Simulation summary

We ran PBEsol on Gd2N3Ti (Immm, orthorhombic) ((100) plane strained biaxially by +2%) and found that its unit-cell edge length a is 3.223 Å, its lattice constant b is 4.811 Å, its c-axis lattice parameter is 10.20 Å, its crystal density is 8.493 g/cc, its mean distance to the closest neighbouring atom is 2.258 Å and its shortest Ti–neighbor distance in the first coordination shell is 2.181 Å.